DFT results

Calculations on an O atom (of a hydroxyl; neighbours Ga at 2.09 Å (which has 5 O), In at 2.11 Å (5 O), Zn at 2.23 Å (5 O); H at 0.991 Å; 0.99 Å from the defect) at interstitial H (charge +1; as a hydroxyl; nearest metals In at 2.5 Å, Ga at 2.6 Å, Ga at 2.7 Å, Zn at 2.7 Å and In at 3.0 Å) in amorphous InGaZnO4 with HSE06 ΔSCF on r²SCAN geometries (remark: a learned potential made the glass; without the cell's charged background, about 0.2 eV higher per unit of positive charge) yield an oxygen 1s core-level binding energy minus its mean value in the film without defects of 1.60 eV.